Calculated properties

Crystal & Symmetry & Functional & Density of states within about 0.2 eV of the Fermi level [states/eV per atom] & Mean Fermi velocity [10⁵ m/s] \\
\hline
TiTaSi$_2$ & Amm2 & r2SCAN+SOC & 0.525 & 4.059 \\